formula	symmetry	system	functional	remark	principal ¹⁰⁵Pd hyperfine value (smallest in size) [MHz]	principal ¹⁰⁵Pd hyperfine value (middle in size) [MHz]	principal ¹⁰⁵Pd hyperfine value (largest in size) [MHz]	core-polarization part of the isotropic ¹⁰⁵Pd hyperfine coupling [MHz]
wurtzite AlN	P63mc, hexagonal	Pd incorporated on the Al sublattice (Pd_Al), charge -2, spin 1/2, about Cs symmetry, nucleus: Pd with 4 N at 2.15 to 2.31 Å, part of the defect and with the most spin	HSE06	transition-metal guests' couplings missed their lab check; the orbital term is left out, and may be large	1.18	89.8	148	22.3